Simulation summary

| Formula | Symmetry | System | Method | Remark | Result |
|---|---|---|---|---|---|
| ordered GaSe0.5S0.5 | P63mc, hexagonal | -2% axial strain in the [1-100] direction | SevenNet-l3i5+D3(BJ) (machine-learned potential) | - | volume 22.9 Å³/atom |
| ordered CdSn0.5Ge0.5O3 | R3, rhombohedral | pressure: 16 GPa | B3LYP | - | computed band gap 3.39 eV |
| orthorhombic tridymite (SiO2) | C2221, orthorhombic | +0.5% axial strain in the [100] direction | DFT (r2SCAN) | doubtful | hole mass (harmonic mean over directions) 2.333 m_e |
| ZnCd3S4 | Cm | - | rev-vdW-DF2 | - | computed smallest direct gap 1.188 eV |